Q: What does r²SCAN+rVV10 give for WF6 adsorbed on bare 4H-SiC(11-20) (coverage 0.93 per nm², intact) (remark: this method missed its lab check; partly dissociated, with a bond stretched by over 18%; the gap nearly closes, so it's sensitive to the cell and method; at best metastable, as a reacted form is lower in r2SCAN+rVV10)?
A: The adsorbate binding energy E_b (more negative = stronger binding) is -2.87 eV.

Q: What does HSE give for the Mg_Al–H_i pair in sapphire (Al2O3) (μ_tot(q = +2) = 2 μB, μ_tot(q = +1) = 1 μB) (remark: it has rearranged away from the named sites; one charge is never the lowest (negative U); such values missed their lab check)?
A: The accepting-mode phonon energy ħΩ for charge state +2, along the +2/+1 configuration coordinate is 56 meV, the relaxation energy in charge state +1, from the equilibrium geometry of charge state +2 is 1.26 eV, the Huang-Rhys parameter for charge state +1, from the relaxed geometry of charge state +2 is 18, the accepting-mode phonon energy ħΩ for charge state +1, along the +2/+1 configuration coordinate is 61 meV and the spectral width of the emission at T = 0 K (e⁻ capture, initial q = +2) is 0.60 eV.

Q: What does r²SCAN with HSE06 band edges + a polaron self-interaction correction give for Sc on Al's site in GaAl7N8 (Cm) (an ordered alloy, on the 2a site with 4 N neighbours at a mean 1.90 Å) (remark: less sure for a partly filled d or f shell; a charge may not be stable; the host's gap may be too narrow)?
A: The ε(+1/0) − E_v is 0.04 eV and the E_c − ε(+1/0) is 5.19 eV.

Q: What does r²SCAN give for the B_Mg–B_Mg pair in MgO (#225) (charge -1, C2v symmetry, local vibrational mode: the highest of 5, shared by the defect's B and B) (remark: its lab check passed, but had no case like this)?
A: The harmonic isotope shift for ¹¹B → ¹⁰B at both B atoms of the defect is 65.8 1/cm.

Q: What does HSE give for Ag_In in ZnInGaO4 (#160) (ordered host lattice, charge-neutral defect, N↑ − N↓ = 2)?
A: The Ag–O distance to the 6 nearest O neighbors is 2.20 Å and the Ag–O bond-stretching stiffness for each of the 6 O atoms closest to Ag is 3.9 eV/Å².

Task: estimate the GGA-PBEsol result for oxygen-deficient ferroelectric o-phase ZrO2 (Pca2_1), uncompensated, O-site vacancy fraction 1.56% ((111)-oriented film under +2% in-plane biaxial strain, Zr32O63 cell, homogeneous switching through the tetragonal structure) (remark: the same calculation in r2SCAN+rVV10 missed its lab check; real films switch at far lower fields).
Answer: intrinsic coercive field from the maximum slope of the switching path, forward 8.5 MV/cm and intrinsic coercive field from max. dE/dP along the path, backward switching 8.1 MV/cm

Q: What does HSE give for an O vacancy close to the o-Hf0.5Zr0.5O2(100)/a-Al2O3 heterointerface (5.1 Å into the amorphous Al2O3 from interface 1, total charge 0, reaction: the O vacancy + H2 → 2 H on its cations) (remark: one path at one site in one model; may include a change elsewhere in the stack; not checked against measurements)?
A: The E_FS − E(site⁰) − E(H2, gas) is -1.01 eV.

Q: What does B3LYP-D4/C-PCM give for the first intermediate in the aqueous cleavage of the Si-O bond of Si(OH)F2-OH by water (3 further explicit waters, in pure water, associative path; at this point: adduct)?
A: The length of the Si–O bond to the leaving group is 1.655 Å.

Q: What does rev-vdW-DF2 give for the band of the antisymmetric C-H stretch of CH3 bonded to Si (the highest in wavenumber of 3 such; 2 modes per cell) at the reacting site after the step SiMe3(NMe2) → SiMe3* + NMe2* on adsorbate-free GaN(10-10) (cell area 1.0 nm²) (remark: the product may have lower forms)?
A: The average interatomic distance in the bonds that stretch is 1.097 Å.

Task: estimate the RPBE result for the Si_Ge–F_i pair in diamond-cubic Ge (#227) (at the measured lattice, charge +1, C1 symmetry, local vibrational mode: the 3rd highest of 4, an asymmetric Ge-Si-Ge stretch).
Answer: harmonic frequency calculated in the 64-atom host supercell with one k-point 405 1/cm

Q: What does r²SCAN on HSE06 geometries give for the Ga_Al–V_Al pair in wurtzite AlN (#186) (charge -1, spin 1, about C1 symmetry, nucleus: N with 2 Al at 1.86 Å and 1 Ga at 1.92 Å, 3.53 Å from the atom with the most spin) (remark: in a test radical the isotropic part was over 25% off the all-electron value)?
A: The a_iso(¹⁴N) is 26.9 MHz and the dipolar hyperfine coupling T of ¹⁴N (A∥ = A_iso + 2T) is 17.5 MHz.

Q: What does HSE06-D3(BJ)//r²SCAN+rVV10 give for the reaction O-Ti(OiPr)3* + H2O → O-Ti(OH)(OiPr)2* + iPrOH (co-reactant's ligand exchange; following O-H* + Ti(OiPr)4 → O-Ti(OiPr)3* + iPrOH; the grafted Ti is bonded to two O of the surface) on hydroxylated m-ZrO2(-111) with 4.5 bridging OH per nm² (1.33 nm² supercell) (remark: not checked against measurements)?
A: The binding energy of the reactant to the surface (negative if bound) is -0.59 eV, the E(separated products) − E(separated reactants) is 0.31 eV, the reaction energy ΔE at the best site sampled, with reactants and products at infinite separation is 0.24 eV, the pre-desorption reaction energy E_rxn (vs. separated reactants) is 0.15 eV and the energy change on desorption of the product molecule (adsorbed → gas) is 0.16 eV.

Task: estimate the HSE06 on r²SCAN geometries result for an O atom (bonded to 3 Ga at 1.88 to 1.99 Å) in amorphous In-Ga oxide (In:Ga = 1:2) (defect-free, quenched sample 3) (remark: such values missed their lab check; a learned potential made the glass).
Answer: ¹⁷O quadrupolar coupling constant C_Q 5.68 MHz

Q: What does r²SCAN on r²SCAN+rVV10 geometries give for a surface Si atom (bonded to H, Si and Ge, and to N of the adsorbate; level with the adsorbate-free surface's top heavy atom) beside reacted Al(NMe2)3 (inserted into a surface Ge-Si bond) on H-terminated Si0.5Ge0.5(100)-(2×1) (one H per dimer atom) (θ = 0.82 nm⁻²) (remark: one random arrangement of the alloy; other products may be lower)?
A: The ground-state partial charge on Si from Bader analysis is 1.25 e and the Bader charge on Si in the core-hole state, including the charge of the hole is 0.45 e.

Q: What does PBEsol ΔSCF on r²SCAN+rVV10 geometries give for an F atom (bonded to 2 Hf of the surface) of reacted SiF4 (split into F3Si (on Hf and O) and F (on Hf)) on bare (001) surface of monoclinic HfO2 (θ = 0.95 nm⁻²) (remark: not checked against measurements; the surface is metastable, as it has a lower form; other products may be lower)?
A: The F 1s core-electron binding energy shift (ΔCEBE) relative to F bound to Si in an isolated SiF4 molecule is -3.94 eV.

Q: What does RPBE give for a single Zr_ad on TiN(111) + 1 ML O (adlayer at the next N lattice positions) (remark: the same calculation in r2SCAN+rVV10 missed its lab check on metal adatoms; an idealized termination)?
A: The ΔE_ads from the free atom (negative = exothermic) is -5.816 eV.

Task: estimate the PBEsol on HSE06 geometries result for the Ge_C–S_C pair in C (#227) (charge -1, spin 1/2, about Cs symmetry, nucleus: Ge with 3 C at 1.77 to 1.78 Å and 1 S at 1.98 Å, part of the defect, 2.71 Å from the atom with the most spin).
Answer: e²qQ/h of ⁷³Ge -16.5 MHz and net spin within the atom's Voronoi cell 0.008 electrons

Q: What does r²SCAN give for Sn migration by the vacancy mechanism in MoC (P-6m2) (on C's site, paired with a vacancy of C)?
A: The Bader charge on Sn in the most stable configuration is -0.03 e, the m_Sn, lowest-energy state is 0 μB, the relaxation volume Ω_rel of the lowest-energy state is 19.4 Å3, the shortest Sn–Mo interatomic distance in the most stable configuration is 2.42 Å and the shortest Sn–C interatomic distance in the most stable configuration is 2.96 Å.

Task: estimate the r²SCAN-D4/SMD//B3LYP-D4 result for the aqueous cleavage of the Si-O bond of Si(OH)3-OTi(OH)3 (a cluster model of a silicate of Ti) by water (helped by H3PO4) (3 further explicit waters, etchant at 1 mol/L, associative path) (remark: this method missed its lab check; the change with temperature is unreliable; the metal has fewer neighbors than in many solids, so may react far more easily than its film; the metal may hold too few waters; forms with a further bridge, which can be much lower, were left out).
Answer: per-bond log10 TST rate (rate in s⁻¹) for 1 M etchant at T = 80 °C 0.5 and per-bond log10 TST rate (rate in s⁻¹) for 1 M etchant at T = 160 °C 2.8

Task: estimate the r²SCAN result for an O atom (bonded to 1 Ga and 3 Zn; 3.26 Å from the defect) at an O vacancy (charge 0; the missing O was bonded to 2 Ga and 2 Zn; nearest metals Ga at 1.3 Å, Zn at 1.8 Å, Zn at 2.0 Å, Ga at 2.4 Å and Ga at 3.2 Å) in amorphous phase of In-Ga-Zn-O with 1:2:1 cation stoichiometry (remark: not checked against measurements; a learned potential made the glass; includes a lasting rearrangement of the glass; with the core hole its sign may differ).
Answer: initial-state chemical shift of the O 1s binding energy from its mean in the defect-free film 0.37 eV and initial-state O 1s core-level binding energy shift relative to the same atom in the defect-free structure -0.08 eV

Task: estimate the RPBE on r²SCAN geometries result for Pt_Mo in Mo3Si (#223) (chemical-potential range limited by precipitation of the pure elements or by vacancies forming spontaneously, without other compounds as competing phases) (remark: not checked against measurements).
Answer: dissolution energy of Pt from bulk Pt (Mo-rich) 1.19 eV and dissolution energy of Pt from bulk Pt (Si-rich) 0.78 eV

Task: estimate the ωB97M-V//r²SCAN+rVV10 result for the etch reaction CdF2(s) + TMEDA(g) → CdF2(TMEDA)(g) (TMEDA = tetramethylethylenediamine) of bulk CdF2 (Fm-3m) (remark: only r2SCAN+rVV10 has a lab check's verdict).
Answer: overall ΔE per removed atom 1.58 eV

Task: estimate the PBEsol on r²SCAN+rVV10 geometries result for perovskite CaTiO3 with 1 Ba for Ca and 1 Hf for Ti in 8 formula units (one quasi-random cell, stress-free, space group P1, pseudocubic axes a ≤ b ≤ c) (remark: not checked against measurements).
Answer: mean Born effective charge Z*_aa of Ca 2.53 e, average Born effective charge of Ca along the b axis 2.53 e, mean cc component of the Born effective charge tensor of Ca 2.53 e, mean Born effective charge Z*_aa of Ba 2.64 e, average Born effective charge of Ba along the b axis 2.85 e and mean cc component of the Born effective charge tensor of Ba 2.67 e

Task: estimate the rev-vdW-DF2 result for the reaction Ir(EtCp)(chd)* → Ir(EtCp)* + chd* on Ir(211) precovered with 7.7 CO per nm² (1.82 nm² cell, chd: 1,3-cyclohexadiene) (remark: this method missed its lab check on clean surfaces' barriers; an adsorbate's ring lies on the surface, and has nearly left its metal; the barrier may be far too high, as the path may not begin at the reactant's lowest pose; the saddle has no imaginary mode on a rigid slab).
Answer: forward barrier E_a,fwd, referenced to the adsorbed reactant 1.61 eV

Task: estimate the r²SCAN ΔSCF on r²SCAN+rVV10 geometries result for a surface O atom (bonded to H and 2 La, and to In of the adsorbate; donating an H bond to O; 0.2 Å above the adsorbate-free surface's top heavy atom) beside the adsorbed product of the step O-H* + InMe3 → O-InMe2* + CH4 on hydroxylated hexagonal La2O3(0001), with 10.0 OH per nm² (coverage 0.83 per nm²) (remark: its lab check passed, but had no case like this; one of several forms of this termination; the surface is metastable, as it has a lower form; the product may have lower forms; a little less sure, as it converged slowly).
Answer: O 1s binding energy (referenced to the vacuum level of the adsorbate-free surface, calibrated to one measured line) 534.42 eV

Task: estimate the r²SCAN result for Sn dissolved in TaC (#225) (chemical-potential range limited by precipitation of the pure elements or by vacancies forming spontaneously, without other compounds as competing phases) (remark: this method missed its lab check).
Answer: equilibrium activation energy for diffusion by the Ta vacancy mechanism, relative to its most stable site (Ta-rich limit) 7.70 eV, Ta-rich equilibrium activation enthalpy of diffusion via V_C, with its most stable site as the zero of energy 6.47 eV, C-rich equilibrium activation enthalpy of diffusion via V_Ta, with its most stable site as the zero of energy 7.07 eV and equilibrium activation energy for diffusion by the C vacancy mechanism, relative to its most stable site (C-rich limit) 8.36 eV

Task: estimate the r²SCAN+rVV10 on rev-vdW-DF2 geometries result for an ordered monolayer of C6H6O (R-OH → RO* + ½ H2, R = phenyl) on pristine Ni(111) (packing density 3.85 molecules/nm², 2 per supercell) (remark: not checked against measurements; a ring has leant over, and binds through its carbons).
Answer: energy of reaction per attached molecule starting from the unfunctionalised substrate and the gas (negative if downhill) -1.48 eV

Q: What does r²SCAN+rVV10 give for Nb-doped 2H-MoTe2 (P63/mmc) with 2% of Mo sites substituted (2.6×10²⁰ cm⁻³) (bulk layered solid, neutral supercell doping, frozen undoped r2SCAN+rVV10 lattice, site point group -6m2) (remark: not checked against measurements)?
A: The average bond length around Nb is 2.768 Å, the displacement Δr of Nb relative to the host lattice site is 0.00 Å and the average first-nearest-neighbor (1NN) distance at the host site prior to substitution is 2.722 Å.

Task: estimate the B2GP-PLYP-D3(BJ)//ωB97X-D3(BJ) result for the gas-phase dissociative electron attachment e⁻ + GaMe3(py) → GaMe2(py)⁻ + CH3 (py: pyridine) (remark: not checked against measurements; a ground state's spin is unsure).
Answer: minimum energy thermochemically required for the reaction at 0 K 2.72 eV

Task: estimate the HSE result for the As_Si–Ga_Si pair in quartz (SiO2) (#154) (charge +1, spin 1/2, about C1 symmetry, nucleus: O with 2 Si at 1.59 to 1.64 Å, 2.54 Å from the atom with the most spin) (remark: HSE06, which gave the structure, may spread the hole too far).
Answer: Fermi contact hyperfine coupling a_iso of ¹⁷O -2.72 MHz, anisotropic ¹⁷O hyperfine coupling constant b (A∥ = a + 2b) -10.7 MHz, electric quadrupole interaction constant eQV_zz/h of O-17 -5.08 MHz, quadrupolar asymmetry parameter η_Q 0.37, net spin within the atom's Voronoi cell 0.057 electrons and s-orbital spin population in the atom's PAW sphere 0.001 electrons

Task: estimate the RPBE result for diffusion of Cu along the Σ11 (332)[1-10] symmetric tilt GB in fcc Al (remark: the same calculation in r2SCAN missed its lab check; may depend on the cell's width).
Answer: activation energy in the easiest direction minus the bulk value -0.62 eV and E_a,gb(min) − E_a,bulk + ΔE_seg -0.99 eV

Task: estimate the r²SCAN result for an O atom (bonded to 3 Ga at 1.84 to 1.93 Å) in amorphous phase of In-Ga-Zn-O with 1:4:1 cation stoichiometry (defect-free, melt-quenched sample 8) (remark: such values missed their lab check; a learned potential made the glass).
Answer: ¹⁷O quadrupolar coupling constant C_Q 5.77 MHz and η_Q 0.43